Ti (P6₃/mmc, #194), diffusion of interstitial S | r²SCAN (remark: not checked against measurements) | diffusion barrier in the (001) plane without zero-point correction 1.18 eV | zero-point-corrected activation energy for migration in the (001) plane 1.15 eV